Calculated properties

Formula  Symmetry  Case  Functional  Remark  Result
Y4As3Sb  Cmmm  -  DFT-r2SCAN  -  average DOS within approximately ±0.4 eV of the Fermi level 0.099 states/eV per atom
P2S7  P-1, #2  Sb on the S site (site 3 of 7), 1 in 28  HSE06+D3  -  lattice parameter a 6.237 angstrom; b lattice parameter 6.545 angstrom; length of lattice vector c 11.58 angstrom; ⟨d⟩ from the doped site to its 2 NNs 2.489 angstrom; change in average atomic volume 1.734 %
MnAlSi  Pnma  -  PBEsol+DMFT  -  largest persistent d-electron local moment in the paramagnet 0.000 μ_B; instantaneous d-shell moment (maximum over sites) 1.728 μ_B
La2AgSn2(100)  P4/mbm, #127  11.4 Å film  DFT-HSE06  -  average DOS within approximately ±0.2 eV of the Fermi level 0.575 states/eV per atom
ReAl12  Im-3, #204  In on the Al site, 4.17% In  DFT-PBEsol  -  average DOS within approximately ±0.4 eV of the Fermi level 0.275 states/eV per atom
KHBr2  P6_3/mmc, #194  neutral Br vacancy, 32-atom cell  DFT-r2SCAN  -  theoretical width of the largest electronic gap close to EF 2.603 eV; theoretical HOMO-LUMO gap 2.603 eV
SrCuBi(11-20)  P-6m2, #187  18.2 Å film  DFT-r2SCAN  -  theoretical energy gap 0.00 eV
CuP4  P2_1/c, #14  -  DFT (LDA)  doubtful: it includes the strain energy of another functional's geometry  ΔHf -0.05 eV atom⁻¹